DFT results

We ran rev-vdW-DF2 on monoclinic HfTiVSe6 in Cm, #8 and found that its mean atomic volume is 22.1 Å³/atom.
When Hf3InO in Cmcm (-1.5% biaxial strain in the (001) plane) is calculated with r2SCAN meta-GGA, the longest In bond length in the first coordination shell is 3.215 angstrom and the relative change in the (001) interplanar spacing is 1.384 %.
When Al2PN in Amm2 is calculated with DFT-LDA (remark: doubtful: it relaxed to a cell whose proportions differ from the given one's by over 8%), the DOS within ~0.2 eV of EF is 0.037 states/eV per atom.
When rhombohedral Pb2Cd3S3Se2 in R3m, #160 is calculated with r2SCAN meta-GGA, the mean atomic volume is 30.5 Å³/atom.
When monoclinic C14H24N2NiO15P4 in C2/c, #15 (pressurized to 4 GPa) is calculated with mBEEF, the maximum atom-resolved spin moment is 1.673 μB.
We ran LDA (VWN) on hexagonal Pd3Sn in P6_3/mmc, #194 (same cell size and shape as Ag3Sn) and found that its calculated band gap Eg is 0.00 eV.
We ran SevenNet-0 (machine-learned potential) on tetragonal MgTaAg6 in P4/mmm, #123 (same cell size and shape as MgTaPd6) and found that its C44 is 47.34 GPa, its Poisson's ratio (Voigt–Reuss–Hill average) is 0.415, its longitudinal sound velocity vl (polycrystalline) is 4.636 km/s, its transverse elastic wave velocity in the polycrystal is 1.767 km/s and its elastic Debye temperature θD is 238.2 K.
When C54 RuAl2 (under uniaxial strain of +3.6% in the [010] direction) is calculated with r2SCAN meta-GGA, the energy difference ΔE with respect to the unstrained lattice is 15.89 meV per atom and the σ_uniaxial (tensile > 0) is 9.829 GPa.
When BaCdAsF in P4/nmm (+1.5% uniaxial strain along [001], other dimensions held) is calculated with evGW0@PBEsol, the calculated band gap Eg is 1.68 eV.
We ran GGA-PBEsol on tetragonal USbS in I4/mmm, #139 and found that its magnetization M is 0.85 μB/atom.
We ran WC on SbBPAs in R3m and found that its mean atomic volume is 18.6 Å³/atom.
When triclinic Co9AgCu2 in P-1, #2 (ordered P-1 structure with 67% unlike-atom pairs) is calculated with MACE-MPA-0 (machine-learned potential), the Voigt–Reuss–Hill shear modulus is 74.99 GPa, the aggregate Young's modulus Y (VRH) is 196.3 GPa, the highest Gamma-point phonon wavenumber of the calculated cell is 244.6 cm⁻¹, the energy relative to the C2/m ordering is 2.480 meV per atom, the Poisson's ratio (Voigt–Reuss–Hill average) is 0.309 and the longitudinal sound velocity vl (polycrystalline) is 5.476 km/s.